DFT results

Calculations on TaNb2V2 (Cmcm) with DFT (LDA) (remark: doubtful: it includes the strain energy of another functional's geometry) yield an enthalpy of mixing ΔH$_{mix}$ from the I4/mmm end members Ta$_{3}$V$_{2}$ and Nb$_{3}$V$_{2}$ of 4.528 meV atom⁻¹. Calculations on Ta$_{2}$NbV$_{2}$ (Amm2) with DFT (LDA) (remark: doubtful: it includes the strain energy of another functional's geometry) yield an enthalpy of mixing ΔH$_{mix}$ from the I4/mmm end members Ta$_{3}$V$_{2}$ and Nb$_{3}$V$_{2}$ of 3.070 meV atom⁻¹.